In$_3$AlN$_4$ (Amm2), neutral interstitial O (O$_{i}$), 32-atom supercell, referenced to the pure elements by SevenNet-l3i5 (machine-learned potential) => formation energy -0.61 eV
MnFe$_2$Ni$_3$ (P4/mmm), (101) face, 9.5 Å slab by HSE06 => calculated bandgap 0.00 eV